First-principles data

At the TASK level, an N vacancy with added OH near the interface of Si3N4 on the polar faces of GaN (in the GaN, 1.4 Å away from interface 1 with Si3N4, gallium face (0001)) (remark: one site in one model; shallow levels aren't counted; the passivant doesn't stay bonded at the defect; includes a wider rearrangement of the stack) shows a charge state with minimum formation energy at the GaN VBM of 2 e and a stable charge state for the Fermi level at the GaN conduction band minimum of 0.00 e. According to DD-PBE0 on HSE06 geometries, interstitial Ru in alpha-Al2O3 (space group R-3c) (charge +3, spin 1/2, about C1 symmetry, nucleus: Al with 6 O at 1.80 to 2.12 Å, 3.49 Å from the atom with the most spin) (remark: the isotropic part lacks core polarization) has a ²⁷Al isotropic hyperfine coupling constant of 6.78 MHz and a ²⁷Al dipolar hyperfine coupling b (A∥ = a_iso + 2b) of 0.98 MHz.